Relaxed structures from a DFT study of randomly placed S atoms on Mo sites in Mo (Im-3m); 12.0 per 100 lattice sites

They can include metastable forms, forms that only their symmetry keeps from distorting, and reference structures, such as a clean host or a free molecule. Many lattices were held, and may come from another functional. Learned potentials proposed many of the starting structures, and made any amorphous part.

A periodic cell (176 Mo and 24 S atoms), relaxed in PBEsol with the lattice free:
200
Lattice="-2.9907 -6.2574 -12.3872 3.1528 -12.4671 6.1298 -13.9013 -1.4388 4.6933" pbc="T T T"
Mo -4.594 -7.815 -10.779
Mo -6.111 -9.376 -9.284
Mo -2.98 -9.361 -9.251
Mo -6.143 -6.217 -9.267
Mo -3.033 -6.279 -9.244
S -1.057 -13.834 -8.555
Mo -7.663 -10.949 -7.779
Mo -4.573 -4.657 -7.753
Mo -1.383 -10.992 -7.669
Mo -4.49 -10.845 -7.736
Mo -7.651 -7.778 -7.709
Mo -4.582 -7.77 -7.734
Mo -13.987 -7.595 -7.691
Mo -10.73 -7.73 -7.641
Mo -10.674 -10.723 -7.508
S -8.977 -9.422 -6.376
Mo -5.924 -15.518 -6.292
Mo -2.918 -15.569 -6.242
Mo -6.105 -12.46 -6.212
Mo -3.012 -12.494 -6.236
Mo -15.421 -9.269 -6.227
Mo -6.048 -9.333 -6.177
Mo -2.943 -9.303 -6.237
Mo -6.143 -6.194 -6.16
Mo -3.06 -6.226 -6.235
Mo -12.25 -6.139 -6.153
Mo -9.274 -12.48 -6.089
Mo -12.357 -9.206 -6.097
Mo -9.24 -6.13 -6.137
Mo -13.541 -13.607 -5.004
Mo -1.397 -14.071 -4.791
Mo -1.425 -17.225 -4.707
Mo -7.708 -17.104 -4.729
Mo -4.515 -17.129 -4.731
Mo -7.719 -14.083 -4.684
Mo -10.838 -14.001 -4.658
Mo -4.533 -13.988 -4.681
Mo -7.646 -10.889 -4.69
Mo -4.494 -10.88 -4.68
Mo -1.379 -10.845 -4.662
Mo -7.693 -7.817 -4.672
Mo -13.945 -7.656 -4.662
Mo -13.868 -10.799 -4.575
Mo -10.809 -7.726 -4.558
Mo -4.51 -7.717 -4.608
Mo -1.498 -7.67 -4.628
Mo -7.662 -4.625 -4.631
Mo -4.561 -4.645 -4.635
Mo -10.812 -10.835 -4.536
Mo -1.597 -4.623 -4.534
Mo 0.173 -15.675 -3.257
S -9.508 -15.511 -3.326
S -15.296 -9.406 -3.282
Mo -2.946 -15.572 -3.168
Mo -2.945 -12.439 -3.168
S -3.215 -6.075 -3.186
Mo -6.082 -18.666 -3.142
Mo -6.068 -15.546 -3.145
Mo -12.599 -15.286 -3.055
Mo -9.157 -12.391 -3.096
Mo -6.075 -12.424 -3.142
Mo -9.238 -9.329 -3.066
Mo -6.058 -9.298 -3.106
Mo -2.928 -9.35 -3.13
Mo -12.316 -9.224 -3.051
Mo -9.22 -6.267 -3.065
Mo -6.186 -6.182 -3.076
Mo -6.14 -3.1 -3.103
Mo -9.068 -18.652 -3.008
Mo -12.338 -6.203 -2.992
Mo -3.07 -2.928 -2.999
S 0.223 -12.389 -2.912
Mo -12.279 -12.339 -2.93
Mo -15.392 -6.124 -2.944
Mo -1.37 -14.015 -1.706
Mo -7.587 -17.063 -1.583
Mo -4.498 -17.11 -1.613
Mo -10.655 -16.931 -1.646
Mo -10.612 -14.003 -1.63
Mo -7.595 -13.974 -1.577
Mo -4.488 -13.991 -1.617
Mo -7.597 -10.874 -1.565
Mo -4.498 -10.865 -1.585
Mo -1.3 -10.934 -1.604
Mo -1.465 -7.842 -1.596
Mo -13.496 -17.542 -1.522
Mo -10.745 -10.885 -1.459
Mo -13.816 -10.675 -1.491
Mo -7.655 -7.772 -1.545
Mo -4.477 -7.695 -1.543
Mo -1.726 -4.98 -1.538
Mo -10.771 -4.609 -1.49
Mo -7.744 -4.619 -1.545
Mo -4.615 -4.588 -1.517
Mo -13.869 -4.547 -1.469
S -1.463 -1.741 -1.508
S -13.856 -13.906 -1.351
Mo -10.763 -7.786 -1.434
S -13.991 -7.415 -1.246
Mo 0.1 -15.558 -0.093
Mo -2.95 -15.531 -0.073
Mo -12.278 -15.408 -0.097
Mo -2.978 -12.444 -0.098
Mo 0.167 -9.247 -0.13
Mo 0.109 -6.269 -0.066
Mo -6.217 -6.176 -0.072
Mo -0.177 -0.193 -0.073
S -11.881 -18.398 -0.003
Mo -9.098 -15.516 0.022
Mo -6.014 -15.534 -0.048
Mo -12.364 -12.615 0.027
Mo -9.165 -12.427 0.021
Mo -6.051 -12.435 -0.037
Mo -9.093 -9.312 0.025
Mo -6.007 -9.297 -0.044
Mo -2.913 -9.335 -0.044
Mo -9.235 -6.16 0.013
Mo -0.106 -3.199 -0.011
Mo -6.218 -3.075 0.041
Mo -3.102 -2.986 -0.049
S -11.989 -9.474 0.091
Mo -12.368 -6.102 0.054
S -3.288 -6.016 0.122
Mo -9.22 -3.149 0.139
S -0.038 -12.296 0.172
Mo -1.401 -13.962 1.433
Mo 1.622 -13.975 1.401
Mo -1.415 -7.74 1.437
Mo -10.699 -17.057 1.545
Mo -10.614 -13.996 1.525
Mo -4.464 -13.951 1.504
Mo -10.693 -10.889 1.538
Mo -7.583 -10.895 1.536
Mo -4.427 -10.835 1.518
Mo -1.379 -10.84 1.494
Mo -13.65 -10.598 1.531
Mo -7.607 -7.796 1.535
Mo -1.619 -4.699 1.475
Mo -7.596 -17.074 1.595
Mo -7.536 -13.998 1.598
Mo -10.788 -7.778 1.583
Mo -13.798 -7.713 1.625
Mo -4.497 -7.631 1.554
Mo -4.652 -4.677 1.598
Mo -10.775 -4.618 1.642
Mo -13.977 -4.546 1.643
Mo -7.817 -1.477 1.56
Mo -4.691 -1.539 1.565
Mo -7.71 -4.784 1.817
S -9.133 -6.553 2.875
Mo -12.238 -15.503 3.007
Mo -6.032 -12.351 3.04
Mo -6.085 -9.361 2.981
S -5.901 -6.193 3.005
Mo 0.057 -6.234 3.049
Mo -9.114 -15.517 3.117
Mo 0.136 -12.483 3.076
Mo -12.215 -12.439 3.065
Mo -9.137 -9.466 3.146
Mo 0.075 -9.293 3.081
Mo -2.94 -9.152 3.082
S -12.345 -8.926 3.125
Mo -12.393 -6.024 3.124
Mo -6.249 -2.994 3.119
Mo -9.068 -12.408 3.154
S -3.174 -12.372 3.168
Mo -2.841 -6.248 3.226
Mo -12.364 -3.084 3.176
Mo -9.319 -2.994 3.207
S -6.225 -15.469 3.265
Mo -4.578 -14.02 4.55
Mo -1.522 -10.959 4.49
Mo -10.685 -7.5 4.533
Mo -10.685 -14.033 4.59
Mo -1.62 -13.914 4.55
S -10.674 -10.985 4.64
Mo 1.471 -10.97 4.622
Mo -4.486 -10.818 4.575
S -1.316 -7.869 4.623
Mo -7.716 -7.782 4.573
Mo -4.761 -7.68 4.591
Mo -7.539 -13.906 4.748
Mo -10.802 -4.553 4.724
Mo -7.398 -10.858 4.814
S -8.98 -6.247 5.943
S -5.756 -9.335 5.985
Mo -0.062 -12.48 6.142
Mo -12.256 -12.368 6.131
Mo -9.329 -12.371 6.059
Mo -9.291 -9.479 6.065
Mo -12.132 -9.237 6.108
Mo -9.157 -15.499 6.227
Mo -3.108 -12.415 6.192
Mo -12.444 -6.069 6.208
S -6.392 -12.376 6.489
Mo -10.737 -13.922 7.737
Mo -7.72 -13.893 7.779
Mo -7.828 -10.855 7.816
Mo -10.76 -11 7.926
S -9.14 -12.392 9.085

A periodic cell (176 Mo and 24 S atoms), relaxed in PBEsol with the lattice free:
200
Lattice="0.0758 -6.2303 -12.4078 -12.4326 -6.2243 3.1745 -6.1382 12.399 -6.1347" pbc="T T T"
S -7.766 4.602 -16.812
Mo -6.105 6.113 -15.599
Mo -9.145 3.085 -15.525
Mo -6.235 3.119 -15.491
Mo -9.253 -0.048 -15.376
Mo -6.105 0.038 -15.448
Mo -12.184 3.065 -15.418
Mo -12.288 -0.032 -15.341
Mo -13.846 -1.581 -13.857
Mo -7.642 -1.621 -13.924
Mo -4.57 -1.58 -13.906
Mo -16.91 1.516 -13.86
Mo -7.672 1.523 -13.88
Mo -13.856 1.553 -13.885
Mo -4.548 1.558 -13.907
Mo -4.566 4.604 -13.914
Mo -16.902 -1.629 -13.834
Mo -10.736 -1.605 -13.792
Mo -10.7 1.521 -13.81
Mo -10.66 4.521 -13.822
Mo -7.623 4.671 -13.686
S -5.925 6.12 -12.51
Mo -6.06 -3.164 -12.376
Mo -3.007 -3.153 -12.399
Mo -2.998 -0.031 -12.355
S -9.083 3.163 -12.394
Mo -12.291 -6.254 -12.299
Mo -12.294 -3.16 -12.305
Mo -9.186 -3.203 -12.34
Mo -12.306 -0.053 -12.282
Mo -9.199 -0.088 -12.292
Mo -6.115 -0.082 -12.325
Mo -15.412 -0.024 -12.327
Mo -15.398 3.048 -12.257
Mo -12.327 3.028 -12.288
Mo -6.089 2.982 -12.319
Mo -9.37 6.335 -12.313
S -6.413 -6.382 -12.172
S -15.636 -3.162 -12.102
Mo -4.718 -7.646 -10.874
Mo -7.659 -4.818 -10.867
Mo -1.44 -4.7 -10.907
Mo -4.651 4.653 -10.867
Mo -13.872 -7.781 -10.758
Mo -7.68 -7.826 -10.757
Mo -13.959 -4.66 -10.844
Mo -13.935 -1.651 -10.833
Mo -4.566 -1.611 -10.797
Mo -13.898 1.456 -10.759
Mo -7.643 1.465 -10.768
Mo -4.544 1.513 -10.802
Mo -10.748 4.578 -10.826
Mo -7.717 4.561 -10.805
Mo -7.768 7.728 -10.814
Mo -10.718 -7.882 -10.684
Mo -10.777 -4.696 -10.744
Mo -4.538 -4.635 -10.741
Mo -10.744 -1.667 -10.683
Mo -7.675 -1.667 -10.723
Mo -17.024 1.438 -10.709
Mo -10.779 1.463 -10.724
Mo -13.861 4.565 -10.736
S -6.293 -3.32 -9.662
Mo -12.336 -9.367 -9.271
Mo -2.985 -6.295 -9.291
Mo -9.192 -6.225 -9.284
Mo -2.85 -3.15 -9.276
Mo -2.902 -0.051 -9.27
Mo -6.149 3.083 -9.252
Mo -9.314 6.142 -9.271
Mo -6.182 6.2 -9.288
Mo -6.172 9.288 -9.305
Mo -12.337 -6.184 -9.228
Mo -15.346 -0.102 -9.178
Mo -12.349 -0.114 -9.19
Mo -9.166 0.01 -9.202
Mo -6.011 -0.031 -9.217
Mo -15.457 3.024 -9.197
Mo -12.323 3.015 -9.222
Mo -9.219 3.036 -9.171
S -9.181 -9.228 -9.072
Mo -15.412 -3.158 -9.078
Mo -12.502 -3.164 -9.15
S -9.297 -2.938 -9.064
Mo -6.05 -6.205 -9.032
Mo -12.373 5.919 -8.978
S -4.283 -1.632 -8.152
S -1.19 -1.497 -7.992
Mo -13.882 -7.889 -7.754
Mo -7.79 -4.57 -7.751
S -10.814 4.261 -7.824
Mo -4.579 4.671 -7.776
Mo -10.764 -7.768 -7.731
Mo -7.686 -7.772 -7.689
Mo -1.444 -4.791 -7.744
Mo -10.602 -4.577 -7.707
Mo -7.695 -1.584 -7.697
Mo -17.06 1.494 -7.701
Mo -13.922 1.539 -7.693
Mo -4.538 1.66 -7.747
Mo -17.112 4.578 -7.685
Mo -7.667 4.695 -7.686
Mo -7.705 7.773 -7.684
S -13.726 -4.78 -7.63
S -13.767 -1.641 -7.616
Mo -10.652 -1.628 -7.624
Mo -10.815 1.431 -7.626
Mo -7.647 1.51 -7.584
Mo -10.758 7.69 -7.596
S -4.812 -4.72 -7.42
S -13.892 4.775 -7.403
S -5.789 0.127 -6.434
Mo -3.263 -3.152 -6.296
Mo -0.087 -3.05 -6.279
S -9.041 6.363 -6.266
Mo -12.338 -9.363 -6.169
Mo -12.355 -6.209 -6.195
Mo -15.403 -3.105 -6.168
Mo -12.332 -3.141 -6.172
Mo -3.085 -0.016 -6.2
Mo -9.292 3.015 -6.175
Mo -3.06 3.137 -6.173
Mo -6.159 3.163 -6.179
Mo -6.078 6.207 -6.18
Mo -9.217 -6.2 -6.129
Mo -6.169 -6.209 -6.087
Mo -6.226 -3.135 -6.146
Mo -15.461 -0.036 -6.135
Mo -12.372 -0.047 -6.105
Mo -15.471 3.099 -6.132
Mo -12.35 3.158 -6.129
Mo -15.481 6.103 -6.136
Mo -6.138 9.316 -6.141
Mo -9.226 9.463 -6.054
Mo -9.191 -0.056 -6.049
Mo -12.494 6.241 -6.013
Mo -9.122 -3.079 -5.831
Mo -1.623 -1.563 -4.668
Mo -4.74 -1.491 -4.722
S -7.578 -1.331 -4.742
Mo -1.549 1.526 -4.682
Mo -4.658 1.565 -4.656
Mo -7.732 7.643 -4.66
Mo -10.776 -7.832 -4.623
Mo -10.824 -4.76 -4.587
Mo -13.927 -1.553 -4.563
Mo -10.844 -1.625 -4.55
Mo -17.028 1.542 -4.575
Mo -10.795 1.476 -4.56
Mo -13.92 1.555 -4.605
Mo -17.032 4.604 -4.552
Mo -4.636 4.643 -4.606
Mo -7.742 4.698 -4.626
Mo -13.981 7.794 -4.591
Mo -10.758 7.753 -4.588
Mo -4.594 7.809 -4.584
Mo -13.918 -4.596 -4.537
Mo -7.715 1.642 -4.537
Mo -13.954 4.634 -4.503
S -11.135 4.755 -4.495
Mo -7.711 -4.762 -4.387
Mo -4.784 -4.548 -4.413
S -9.458 -3.336 -3.173
S -6.386 3.301 -3.212
Mo -12.456 -6.267 -3.094
Mo -3.097 -3.078 -3.108
Mo -6.194 0.003 -3.068
Mo -3.138 -0.002 -3.111
Mo -3.08 3.078 -3.066
Mo -3.076 6.152 -3.07
Mo -9.242 -6.378 -2.962
Mo -12.392 -3.078 -3.004
Mo -9.268 -0.07 -2.995
Mo -15.489 0.007 -2.995
Mo -12.413 0.022 -2.981
Mo -15.449 3.081 -3.017
Mo -12.327 3.112 -3.04
Mo -9.335 3.094 -3.047
Mo -15.473 6.186 -3.029
S -6.14 -3.356 -2.698
Mo -4.682 -1.582 -1.589
Mo -1.538 -1.536 -1.608
Mo -1.534 1.549 -1.588
Mo -10.82 -4.732 -1.53
Mo -7.96 -4.375 -1.491
Mo -13.986 -1.586 -1.473
S -11.087 -1.32 -1.501
Mo -13.931 1.54 -1.453
Mo -7.705 1.527 -1.495
Mo -4.612 1.533 -1.508
Mo -10.807 1.557 -1.488
Mo -7.616 -1.512 -1.335
Mo -12.417 -6.216 0.034
Mo -12.434 -3.089 0.028
Mo -9.419 -0.078 0.013
Mo -3.099 0.009 -0.013
Mo -6.107 -3.17 0.093
S -9.215 -3.127 0.229
Mo -10.88 -4.681 1.565
Mo -12.42 -6.218 3.125

A periodic cell (176 Mo and 24 S atoms), relaxed in PBEsol with the lattice free:
200
Lattice="0.0584 12.4455 6.284 -0.0657 6.1407 -12.4023 -15.4967 -0.0254 -0.0957" pbc="T T T"
Mo -6.343 6.221 -12.318
Mo -11.009 7.661 -11.063
S -8.065 7.507 -10.894
Mo -4.586 7.651 -10.838
Mo -1.578 7.663 -10.811
S -13.835 7.835 -10.596
Mo -15.47 6.143 -9.374
Mo -6.269 6.17 -9.368
Mo -9.358 9.149 -9.396
S -5.85 9.126 -9.382
Mo -15.469 9.219 -9.38
Mo -3.103 6.137 -9.295
Mo -12.412 6.207 -9.258
Mo -9.381 6.268 -9.331
Mo -12.307 9.252 -9.27
Mo -3.13 9.268 -9.29
Mo -6.194 12.344 -9.286
Mo -3.309 12.208 -9.237
S -10.677 7.835 -7.886
Mo -7.799 10.839 -7.882
S -1.747 13.549 -7.938
Mo -13.929 13.881 -7.852
Mo -10.902 13.859 -7.898
Mo -13.985 4.59 -7.796
Mo -10.878 4.629 -7.805
Mo -4.665 4.647 -7.757
Mo -7.765 4.673 -7.782
Mo -4.671 7.688 -7.765
Mo -1.571 7.736 -7.788
Mo -7.594 7.829 -7.785
Mo -13.928 10.835 -7.777
Mo -1.497 10.77 -7.751
Mo -10.774 11.066 -7.823
Mo -1.514 4.626 -7.682
Mo -13.991 7.703 -7.74
Mo -4.692 14.036 -7.706
S -7.923 14.151 -7.563
S -4.663 11.052 -7.465
S -12.477 12.238 -6.408
Mo -9.332 3.107 -6.277
S -15.51 3.248 -6.312
Mo -9.316 6.26 -6.315
Mo -12.374 9.242 -6.285
Mo -9.315 9.345 -6.338
Mo -6.281 15.587 -6.269
Mo -6.163 3.073 -6.2
Mo -12.421 6.15 -6.246
Mo -6.203 6.206 -6.219
Mo -3.075 6.232 -6.203
Mo -6.164 9.38 -6.184
Mo -3.16 9.383 -6.232
Mo -3.098 12.348 -6.232
Mo -9.18 12.516 -6.15
Mo -6.205 12.465 -6.205
Mo -0.144 12.458 -6.187
Mo -9.342 15.531 -6.179
Mo -15.476 18.514 -6.162
Mo -0.07 6.292 -6.107
Mo -0.038 9.272 -6.129
Mo -3.026 18.531 -6.12
Mo -12.35 15.037 -5.999
Mo -15.227 15.344 -5.997
S -2.943 15.511 -5.833
S -1.727 7.995 -4.869
Mo -13.983 4.571 -4.767
Mo -13.972 10.81 -4.773
Mo -10.916 10.853 -4.778
Mo -10.869 4.627 -4.721
Mo -7.766 4.63 -4.733
Mo -13.946 7.712 -4.679
Mo -10.871 7.747 -4.709
Mo -4.668 7.743 -4.673
Mo -7.773 7.777 -4.736
Mo -7.789 10.903 -4.684
Mo -4.611 14.013 -4.653
Mo -13.841 17.08 -4.704
Mo -10.955 17.163 -4.677
Mo -1.531 4.502 -4.642
Mo -4.594 4.776 -4.598
Mo -4.695 10.901 -4.581
Mo -1.56 10.903 -4.58
Mo -7.665 14.001 -4.595
S -10.545 14.171 -4.595
Mo -7.763 17.035 -4.587
Mo -4.596 17.008 -4.612
Mo -1.632 13.944 -4.544
Mo -1.457 17.008 -4.528
S -13.931 13.992 -4.277
Mo -6.125 3.098 -3.284
Mo -12.41 3.048 -3.177
Mo -9.296 3.064 -3.161
Mo -12.437 6.154 -3.155
Mo -9.329 6.198 -3.195
Mo -12.432 9.279 -3.158
Mo -9.345 9.335 -3.206
Mo -3.139 9.277 -3.152
Mo -15.48 2.942 -3.126
Mo -3.111 2.922 -3.109
Mo -6.233 6.246 -3.111
Mo -0.028 6.155 -3.062
Mo -6.264 9.33 -3.124
Mo -0.058 9.275 -3.072
Mo -15.491 12.394 -3.119
Mo -6.223 12.413 -3.072
Mo -9.443 12.484 -3.149
Mo -15.435 15.456 -3.134
Mo -6.186 15.547 -3.061
Mo -9.312 15.569 -3.084
S -2.89 5.765 -3.033
Mo -12.504 12.386 -3.031
Mo -3.104 12.392 -3.006
Mo -12.336 15.384 -3.034
Mo -3.053 15.521 -2.946
Mo -7.642 1.501 -1.807
S -4.827 7.852 -1.77
Mo -7.71 4.616 -1.661
Mo -13.922 1.43 -1.628
Mo -10.876 1.448 -1.63
Mo -4.612 4.525 -1.574
Mo -13.961 4.602 -1.628
Mo -10.838 4.585 -1.611
Mo -1.616 7.618 -1.558
Mo -13.994 7.706 -1.612
Mo -10.876 7.729 -1.635
Mo -7.807 7.756 -1.611
Mo -14.003 10.818 -1.61
Mo -10.871 10.794 -1.598
Mo -7.779 10.88 -1.573
S -11.067 13.743 -1.599
Mo -7.752 13.997 -1.553
Mo -4.693 13.953 -1.563
Mo -1.539 1.433 -1.519
Mo -1.518 4.506 -1.5
Mo -4.642 10.867 -1.465
Mo -4.709 1.579 -1.43
Mo -1.654 10.759 -1.429
Mo -1.554 13.928 -1.449
Mo -14.089 13.967 -1.395
S -6.232 3.335 -0.252
Mo -9.208 0.014 -0.081
Mo -9.289 2.991 -0.059
Mo -12.395 6.178 -0.06
Mo -9.291 6.154 -0.113
Mo -6.124 6.312 -0.083
Mo -6.237 9.244 -0.056
Mo -9.329 9.264 -0.051
Mo -9.366 12.42 -0.065
Mo -15.433 2.992 -0.024
Mo -3.019 3.007 0.01
Mo -12.401 3.095 -0.041
Mo -0.012 6.169 0.034
Mo -0.061 9.238 0.001
Mo -12.444 9.254 -0.024
Mo -12.423 12.392 -0.038
Mo -6.202 12.413 -0.001
Mo -12.287 15.451 -0.007
Mo -3.102 6.143 0.07
Mo -0.049 12.298 0.119
Mo -3.148 15.455 0.11
Mo -3.14 12.482 0.16
S -3.124 9.538 0.318
Mo -4.732 4.551 1.42
Mo -7.681 4.661 1.367
Mo -13.924 4.639 1.479
Mo -10.781 4.652 1.52
Mo -14.006 7.748 1.504
Mo -10.808 7.702 1.478
Mo -7.746 7.669 1.497
Mo -1.604 7.756 1.524
Mo -10.853 10.823 1.513
Mo -7.792 10.783 1.488
Mo -13.923 13.927 1.533
Mo -7.789 13.916 1.527
Mo -1.541 4.638 1.561
Mo -4.609 7.793 1.619
Mo -13.995 10.762 1.588
Mo -10.808 13.957 1.569
S -4.445 14.112 1.57
Mo -4.727 10.788 1.654
Mo -1.603 10.801 1.675
Mo -1.475 13.903 1.654
S -9.119 5.928 2.818
S -6.458 12.257 2.801
Mo -12.432 6.215 2.971
Mo -12.394 12.393 3.006
Mo -0.038 6.202 3.114
Mo -6.236 9.168 3.136
Mo -12.303 9.273 3.083
Mo -9.262 9.268 3.117
Mo -9.341 12.383 3.087
Mo 0.001 12.366 3.217
Mo -3.064 9.149 3.309
S -15.187 9.427 3.286
Mo -3.142 12.321 3.284
Mo -7.707 10.992 4.576
Mo -13.795 10.808 4.697
Mo -10.849 10.846 4.723
Mo -1.332 10.768 4.798
S -4.707 11.292 5.001
S -12.289 12.202 6.042
